PdSnPt2Se8 (space group P-1) by rVV10 → ΔHf -0.3 eV atom⁻¹
PbIn2Br6 (space group R3) by r2SCAN+D3(BJ) (remark: without LO-TO splitting) → top zone-centre optical mode 228 1/cm
Al8NiTi2 (space group P4/mmm) by MACE-MPA-0 (machine-learned potential) → isotropic shear modulus μ (Hill approximation) 69.15 GPa, Hill-averaged Young's modulus 172.8 GPa, single-crystal elastic constant C11 192.8 GPa, single-crystal elastic constant C12 65.04 GPa, single-crystal elastic constant C13 79.85 GPa, single-crystal elastic constant C33 198.9 GPa
PtLaGe3 (space group I4mm), +3% uniaxial strain along [001] by LDA → N(E) within ~0.2 eV of EF 0.274 states/eV per atom
RuTa3 (space group Immm) by r²SCAN → N(E) within ~0.2 eV of EF 0.488 states/eV per atom, average vF 5.342 10⁵ m/s, unscreened plasma energy averaged over polarisation directions 5.314 eV, orientationally averaged ρλ figure of merit 11.82 10⁻¹⁶ Ω m²
Hg2Li2PSb (space group R3m), -1% uniaxial strain along [1-100] by GGA-PBEsol (remark: without LO-TO splitting) → top zone-centre optical mode 302 1/cm
Sn4Ir4CuZn (space group C2/m) by HSE → ΔHf -0.2 eV atom⁻¹
Ag3ScY2 (space group P4/mmm) by GGA-PBEsol → N(E) within ~0.2 eV of EF 0.704 states/eV per atom, isotropic shear modulus μ (Hill approximation) 32.34 GPa, Hill-averaged Young's modulus 85.55 GPa, single-crystal elastic constant C11 111.2 GPa, single-crystal elastic constant C12 62.12 GPa, single-crystal elastic constant C13 66.40 GPa
InTi4SiC2 (space group P-6m2) by HISS → theoretical energy gap 0.0 eV
RbCs2PF6 (space group Fm-3m) by r²SCAN → ΔHf -2.6 eV atom⁻¹
rock-salt TaC (space group Fm-3m) by HISS → N(E) within ~0.4 eV of EF 0.221 states/eV per atom
MnGe (space group P2_13) by PET-OMat-S (machine-learned potential) → atomic volume 14 Å3/atom
In4S4TeSe (space group Imm2) by r²SCAN → atomic volume 32 Å3/atom
K3CsCl4 (space group Cmmm) by r²SCAN → ΔHf -2.2 eV atom⁻¹
Pb2SrBaO6 (space group Imm2) by HISS → theoretical energy gap 1.2 eV
TiHf3Se8 (space group P1) by SCAN (remark: doubtful: it includes the strain energy of another functional's geometry) → energy of mixing ΔE_mix (reference states: HfSe2 and TiSe2, both in space group P21/c) 7.470 meV/atom
MgCdHg2S4 (space group Pm) by HSEsol → theoretical energy gap 1.7 eV
PdNb2 (space group P4/nmm), at 2 GPa by MS-B86bl → atomic volume 17 Å3/atom
CoTeI (space group Pmmn), +1.6% uniaxial strain along [100] by LDA → atomic volume 25 Å3/atom
Zn5HgMg2Se8 (space group P3m1), -1.5% uniaxial strain along [11-20] by DD-RSH-CAM → theoretical Eg (direct) 1.982 eV
Ca6Te2S3Se (space group C2) by r²SCAN → lowest q = 0 optical phonon frequency ν_opt (minus sign if imaginary) 91.33 1/cm, average electronic part of the relative permittivity 5.165, long-wavelength refractive index n∞ averaged over polarisation directions 2.273
Mo2Hf2C3N (space group Pmmm) by LDA → ΔHf -0.7 eV atom⁻¹
WRuN2 (space group P3m1) by HSE (remark: doubtful: it relaxed to a cell whose proportions differ from the given one's by over 8%) → Debye temperature from elastic wave velocities 386.9 K
PtRh2LaB (space group P4/mmm) by rev-vdW-DF2 → ΔHf -0.7 eV atom⁻¹
2H-SiC (space group P63mc), +4.5% shear strain between [1-100] and [0001] by LDA → E_strained − E_unstrained 9.945 meV/atom, shear stress 6.907 GPa
AuY (space group Cmcm) by rMS-RPBEl → N(E) within ~0.2 eV of EF 0.716 states/eV per atom, average vF 3.887 10⁵ m/s
InAlPAs (space group Pmm2), +2% biaxial strain in the (001) plane by GGA-PBEsol → atomic volume 24 Å3/atom
Ga2NiZr6 (space group P-62m), at 6 GPa by GGA-PBEsol (remark: without LO-TO splitting) → top zone-centre optical mode 240 1/cm
CoP2O6 (space group P-31m) by LDA (remark: not the ground state) → max. atomic spin moment ms 2.555 μ_B
Co7Ti (space group Fm-3m) by BLYP (remark: doubtful) → magnetic moment 1.1 μ_B/atom
Y4SnN2S (space group P-6m2) by vdW-DF2 → N(E) within ~0.2 eV of EF 0.347 states/eV per atom
CuIrS2 (space group P21/m) by r2SCAN+rVV10 (remark: doubtful) → conduction-band effective mass 0.37 m0